Calculated properties

Q: What does r²SCAN give for Cs₂I₄Se (I4/mmm, tetragonal) (-3% equibiaxial strain in (001))?
A: The strain along the (001) plane normal is 2.430 %.